First-principles data

With r2SCAN meta-GGA, we obtain for an O atom (bonded to 3 In; 2.65 Å from the defect) at interstitial H (charge +1; as a hydroxyl; nearest metals In at 2.6 Å, In at 2.6 Å, In at 2.7 Å, In at 3.1 Å and In at 3.3 Å) in amorphous In2O3 (a-In2O3) (remark: not checked against measurements; a learned potential made the glass; without the cell's charged background, about 0.2 eV higher per unit of positive charge; with the core hole its sign may differ) an initial-state ΔBE(O 1s) vs. the O mean in the defect-free film of 0.00 eV and a change in the atom's initial-state O 1s binding energy on introducing the defect of 0.12 eV.
With r2SCAN meta-GGA, we obtain for an O atom (bonded to 1 In and 2 Ga; 3.57 Å from the defect) at an O vacancy holding one H (charge +1; as H on metal; the missing O was bonded to 1 In, 1 Ga and 2 Zn; nearest metals In at 1.9 Å, Zn at 2.0 Å, Zn at 2.1 Å, Ga at 2.2 Å and Ga at 3.6 Å) in amorphous multicomponent oxide with In, Ga and Zn cations in a mole ratio of 2:1:1 (remark: not checked against measurements; a learned potential made the glass; without the cell's charged background, about 0.2 eV higher per unit of positive charge; with the core hole its sign may differ) an initial-state ΔBE(O 1s) vs. the O mean in the defect-free film of -0.02 eV and a change in the atom's initial-state O 1s binding energy on introducing the defect of -0.11 eV.
Calculations on an O atom (bonded to 3 Ga; 2.80 Å from the defect) at an O vacancy (charge 0; the missing O was bonded to 2 In, 1 Ga and 1 Zn; nearest metals Ga at 1.4 Å, In at 2.0 Å, Zn at 2.5 Å, In at 2.7 Å and Zn at 3.2 Å) in amorphous InGaZnO4 with r2SCAN meta-GGA (remark: not checked against measurements; a learned potential made the glass; with the core hole its sign may differ) yield an initial-state ΔBE(O 1s) vs. the O mean in the defect-free film of -0.17 eV and a change in the atom's initial-state O 1s binding energy on introducing the defect of -0.21 eV.
Calculations on an O atom (bonded to 2 Ga; to 1 In and 2 Ga without the defect; 2.71 Å from the defect) at an O vacancy holding one H (charge -1; as H on metal; the missing O was bonded to 1 In, 1 Ga and 2 Zn; nearest metals Zn at 2.0 Å, Ga at 2.0 Å, In at 2.1 Å, Zn at 2.3 Å and Zn at 3.4 Å) in amorphous In-Ga-Zn oxide (In:Ga:Zn = 1:1:2) with r2SCAN meta-GGA (remark: not checked against measurements; a learned potential made the glass; it may ionize in a larger cell; metals trap two of the electrons, and in HSE06 such forms are almost never as stable as charge +1; without the cell's charged background, about 0.2 eV higher per unit of positive charge; with the core hole its sign may differ) yield an initial-state ΔBE(O 1s) vs. the O mean in the defect-free film of 0.09 eV and a change in the atom's initial-state O 1s binding energy on introducing the defect of -0.26 eV.
With r2SCAN meta-GGA, we obtain for an O atom (bonded to 4 In; 3.34 Å from the defect) at an O vacancy holding two H (charge 0; as two H on metals; the missing O was bonded to 4 In; nearest metals In at 2.1 Å, In at 2.2 Å, In at 2.3 Å, In at 2.3 Å and In at 3.4 Å) in amorphous multicomponent oxide with In, Ga and Zn cations in a mole ratio of 10:1:1 (remark: not checked against measurements; a learned potential made the glass; with the core hole its sign may differ) an initial-state ΔBE(O 1s) vs. the O mean in the defect-free film of -0.30 eV and a change in the atom's initial-state O 1s binding energy on introducing the defect of 0.03 eV.
With r2SCAN meta-GGA, we obtain for an O atom (bonded to 1 In, 1 Ga and 2 Zn; 3.10 Å from the defect) at an O vacancy holding two H (charge 0; as two H on metals; the missing O was bonded to 3 In and 1 Ga; nearest metals Ga at 1.9 Å, In at 2.3 Å, In at 2.3 Å, In at 2.4 Å and In at 3.5 Å) in amorphous multicomponent oxide with In, Ga and Zn cations in a mole ratio of 5:1:3 (remark: not checked against measurements; a learned potential made the glass; with the core hole its sign may differ) an initial-state ΔBE(O 1s) vs. the O mean in the defect-free film of 0.28 eV and a change in the atom's initial-state O 1s binding energy on introducing the defect of -0.10 eV.
With r2SCAN meta-GGA, we obtain for an O atom (bonded to 1 In and 2 Ga; 3.98 Å from the defect) at an O vacancy (charge +2; the missing O was bonded to 2 In, 1 Ga and 1 Zn; nearest metals In at 2.1 Å, Ga at 2.2 Å, Zn at 2.5 Å, Zn at 3.6 Å and In at 3.6 Å) in amorphous multicomponent oxide with In, Ga and Zn cations in a mole ratio of 1:3:2 (remark: not checked against measurements; a learned potential made the glass; without the cell's charged background, about 0.2 eV higher per unit of positive charge; with the core hole its sign may differ) an initial-state ΔBE(O 1s) vs. the O mean in the defect-free film of -0.07 eV and a change in the atom's initial-state O 1s binding energy on introducing the defect of 0.32 eV.
With r2SCAN meta-GGA, we obtain for an O atom (neighbours Ga at 1.82 Å (which has 4 O), Zn at 1.93 Å (4 O), Zn at 1.94 Å (4 O)) in Ga-Zn-O in the amorphous phase (Ga:Zn at. ratio 2:1) (pristine, quenched model 2) (remark: not checked against measurements; a learned potential made the glass) an initial-state ΔBE(O 1s) vs. the O mean in the defect-free film of -0.20 eV.
With r2SCAN meta-GGA, we obtain for an O atom (bonded to 2 In and 2 Zn; 2.49 Å from the defect) at an O vacancy holding one H (charge -1; as H on metal; the missing O was bonded to 3 In and 1 Zn; nearest metals In at 1.9 Å, In at 2.2 Å, In at 2.2 Å, In at 2.4 Å and Zn at 2.9 Å) in amorphous multicomponent oxide with In, Ga and Zn cations in a mole ratio of 4:2:3 (remark: not checked against measurements; a learned potential made the glass; it may ionize in a larger cell; metals trap two of the electrons, and in HSE06 such forms are almost never as stable as charge +1; without the cell's charged background, about 0.2 eV higher per unit of positive charge; with the core hole its sign may differ) an initial-state ΔBE(O 1s) vs. the O mean in the defect-free film of -0.60 eV and a change in the atom's initial-state O 1s binding energy on introducing the defect of -0.09 eV.
Calculations on an O atom (bonded to 2 In, 1 Ga and 1 Zn; 3.70 Å from the defect) at an O vacancy (charge 0; the missing O was bonded to 1 In, 1 Ga and 1 Zn; nearest metals Ga at 1.4 Å, Zn at 2.0 Å, In at 2.0 Å, In at 3.3 Å and Zn at 3.4 Å) in amorphous multicomponent oxide with In, Ga and Zn cations in a mole ratio of 2:3:1 with r2SCAN meta-GGA (remark: not checked against measurements; a learned potential made the glass; with the core hole its sign may differ) yield an initial-state ΔBE(O 1s) vs. the O mean in the defect-free film of -0.06 eV and a change in the atom's initial-state O 1s binding energy on introducing the defect of -0.31 eV.
With r2SCAN meta-GGA, we obtain for an O atom (bonded to 3 In; 3.35 Å from the defect) at interstitial H (charge +1; as a hydroxyl; nearest metals In at 2.7 Å, In at 2.7 Å, In at 2.9 Å, Ga at 2.9 Å and In at 3.0 Å) in In-Ga-O in the amorphous phase (In:Ga at. ratio 1:1) (remark: not checked against measurements; a learned potential made the glass; without the cell's charged background, about 0.2 eV higher per unit of positive charge; with the core hole its sign may differ) an initial-state ΔBE(O 1s) vs. the O mean in the defect-free film of -0.19 eV and a change in the atom's initial-state O 1s binding energy on introducing the defect of -0.05 eV.
Calculations on an O atom (bonded to 1 In, 1 Ga and 1 Zn; 3.81 Å from the defect) at an O vacancy holding one H (charge -1; as H on metal; the missing O was bonded to 1 In, 1 Ga and 1 Zn; nearest metals Ga at 1.6 Å, In at 2.2 Å, Zn at 2.9 Å, In at 3.3 Å and In at 3.5 Å) in amorphous In-Ga-Zn oxide (In:Ga:Zn = 5:1:6) with r2SCAN meta-GGA (remark: not checked against measurements; a learned potential made the glass; it may ionize in a larger cell; metals trap two of the electrons, and in HSE06 such forms are almost never as stable as charge +1; without the cell's charged background, about 0.2 eV higher per unit of positive charge; with the core hole its sign may differ) yield an initial-state ΔBE(O 1s) vs. the O mean in the defect-free film of -0.07 eV and a change in the atom's initial-state O 1s binding energy on introducing the defect of 0.05 eV.
Calculations on an O atom (bonded to 1 In and 2 Ga; 3.58 Å from the defect) at an O vacancy holding one H (charge +1; as H on metal; the missing O was bonded to 3 Ga; nearest metals Ga at 1.9 Å, Ga at 2.1 Å, Ga at 2.3 Å, In at 3.0 Å and Ga at 3.4 Å) in amorphous In-Ga oxide (In:Ga = 1:5) with r2SCAN meta-GGA (remark: not checked against measurements; a learned potential made the glass; without the cell's charged background, about 0.2 eV higher per unit of positive charge; with the core hole its sign may differ) yield an initial-state ΔBE(O 1s) vs. the O mean in the defect-free film of 0.34 eV and a change in the atom's initial-state O 1s binding energy on introducing the defect of -0.01 eV.
Calculations on an O atom (bonded to 2 In and 2 Zn; 2.71 Å from the defect) at interstitial H (charge -1; as H on metal; nearest metals Zn at 1.6 Å, Zn at 1.7 Å, In at 3.0 Å, Zn at 3.3 Å and In at 3.4 Å) in In-Zn-O in the amorphous phase (In:Zn at. ratio 2:1) with r2SCAN meta-GGA (remark: not checked against measurements; a learned potential made the glass; usually not the lowest form at this charge; without the cell's charged background, about 0.2 eV higher per unit of positive charge; with the core hole its sign may differ) yield an initial-state ΔBE(O 1s) vs. the O mean in the defect-free film of 0.23 eV and a change in the atom's initial-state O 1s binding energy on introducing the defect of -0.04 eV.
With r2SCAN meta-GGA, we obtain for an O atom (bonded to 1 In, 1 Ga and 2 Zn; 3.09 Å from the defect) at interstitial H (charge -1; as H on metal; nearest metals In at 1.8 Å, In at 2.0 Å, Zn at 3.0 Å, Zn at 3.0 Å and Zn at 3.2 Å) in amorphous multicomponent oxide with In, Ga and Zn cations in a mole ratio of 1:1:4 (remark: not checked against measurements; a learned potential made the glass; usually not the lowest form at this charge; includes a lasting rearrangement of the glass; without the cell's charged background, about 0.2 eV higher per unit of positive charge; with the core hole its sign may differ) an initial-state ΔBE(O 1s) vs. the O mean in the defect-free film of -0.03 eV and a change in the atom's initial-state O 1s binding energy on introducing the defect of 0.04 eV.
With r2SCAN meta-GGA, we obtain for an O atom (bonded to 2 In and 2 Zn; 3.81 Å from the defect) at interstitial H (charge +1; as a hydroxyl; nearest metals Zn at 2.3 Å, Zn at 2.3 Å, Zn at 2.7 Å, Zn at 2.7 Å and Ga at 2.8 Å) in amorphous multicomponent oxide with In, Ga and Zn cations in a mole ratio of 2:1:3 (remark: not checked against measurements; a learned potential made the glass; without the cell's charged background, about 0.2 eV higher per unit of positive charge; with the core hole its sign may differ) an initial-state ΔBE(O 1s) vs. the O mean in the defect-free film of 0.54 eV and a change in the atom's initial-state O 1s binding energy on introducing the defect of 0.32 eV.